{"formula": "rhombohedral lanthanum praseodymium aluminum oxide LaPrAl2O6", "sg": "R32, #155", "xc": "DFT-r2SCAN", "bulk modulus B_0 [GPa]": 204}
{"formula": "Ca3C3Te", "sg": "P-6m2", "xc": "r2SCAN+rVV10", "magnetic moment per atom [μB per atom]": 0.00}
{"formula": "monoclinic lanthanum molybdenum oxide La3MoO6", "sg": "P21/c, #14", "xc": "DFT-r2SCAN", "largest atomic magnetic moment [μ_B]": 1.62, "μ_0M [T]": 0.00, "energy change from FM to the most stable non-FM ordering [meV per magnetic atom]": -4}
{"formula": "orthorhombic potassium ruthenium tantalum oxide K2RuTaO6", "sg": "Cmmm, #65", "xc": "DFT-r2SCAN", "bulk modulus B_0 [GPa]": 195}